{"formula": "Zr diffusion along the (11-22)[1-100] symmetric tilt grain boundary in hcp Ru", "xc": "RPBE", "remark": "the same calculation in r2SCAN missed its lab check", "migration barrier of the pair of substitutional Zr and a vacancy on Ru sites (along [1-100]) [eV]": 2.58, "migration barrier of the pair of substitutional Zr and a vacancy on Ru sites (along [11-2-3]) [eV]": 2.08}